ZrSiC$_{2}$ (P6$_{3}$mc, no. 186) | SevenNet-0 (machine-learned potential) | heat of formation -0.11 eV per atom
TaNbO$_{5}$ (Pmn2$_{1}$, no. 31) | r2SCAN+D3(BJ) (remark: doubtful: it includes the strain energy of another functional's geometry) | heat of formation -2.97 eV per atom